DFT results

- orthorhombic Si1 Ti1 in Pnma, I_i migration, in its equilibrium configuration I kicks out a host Si atom and occupies its site: RPBE on rescaled r²SCAN geometries (remark: not checked against measurements; the lowest interstitial has a host atom off its site, which may take a high barrier to reach; in the undisturbed crystal it would dissolve less, bind to vacancies much more strongly and perhaps move faster; the small cell strains the interstitial, raising its energy; the small cell strains the saddle, raising its energy) migration barrier for diffusion along [100] (without zero-point energy) 1.87 eV, migration barrier for diffusion along [100] (with zero-point energy from r2SCAN) 1.86 eV